## borophosphosilicate glass with three B and two P to 14 Si (modelled as Si28B6P4O75), reaction Si-O + HF → Si-F + H-O of one molecule with one Si-O bond, at one 1.62 Å bond picked as typical, with the attacked Si bonded to 4 O, and the leaving O to 2 Si at an angle of 143° to the bond, with the molecule beside it, before it reacts
r2SCAN+rVV10 results
remark: the glass is a bond-switching model
QTAIM charge of the attacked Si center: 3.28 e
net atomic charge of the leaving O from Bader analysis: -1.63 e
partial charge (Bader) on the molecule's F: -0.79 e
net atomic charge of the transferred H from Bader analysis: 0.76 e

## bare silicon (001) wafer surface, 2×1 reconstructed, reaction C (second layer) + Si (top layer) → C (top layer) + Si (second layer) (direct exchange between the top two layers; the two bonded atoms swap places directly, with no adatom or vacancy to help), surface supercell of 2.36 nm²
rev-vdW-DF2//r2SCAN+rVV10 results
remark: not checked against measurements; a bare dimer is flat rather than buckled in some state; a structure isn't fully relaxed; its electronic state is in doubt
reaction barrier starting from an intermediate, E_act: 1.75 eV
reverse activation barrier with an intermediate as starting state: 2.13 eV
overall energy barrier (largest rise from any state to a later one): 1.79 eV

## gas-phase dissociative ionization e⁻ + Fe(acac)2 → Fe(acac)⁺ + acac + 2 e⁻, acac: acetylacetonato
PBE0-D3(BJ)//ωB97X-D3(BJ) results
remark: not checked against measurements
minimum energy thermochemically required for the reaction at 0 K: 10.97 eV

## lone Ni atom on free-standing graphene with a single C vacancy, strained by +4% biaxially
rev-vdW-DF2 on r2SCAN+rVV10 geometries results
remark: not checked against measurements; leaving the opening costs more
ΔE‡ for passage through the sheet, relative to the landing site: 1.08 eV